Simulation summary

PET-OMat-S+D3(BJ) (machine-learned potential) run on sodium lanthanum titanium oxide NaLaTi2O6 (P4/mmm), (110) in-plane biaxial strain of -1% finished: strain-induced change in total energy = 2.605 meV/atom, mean in-plane stress (negative in compression) = -3.617 GPa